DFT results

According to r2SCAN with hybrid band edges, an a-P₀.₇Zr₀.₃O₂.₃₅ gate dielectric on 4H-SiC (remark: a learned potential made the glass) has a valence band offset (barrier for holes) of 2.17 eV.

At the r2SCAN with HSE06 band edges level, Ti₃W/a-Al₂O₃ (remark: a learned potential made the glass; doubtful) shows a p-SBH of 4.67 eV.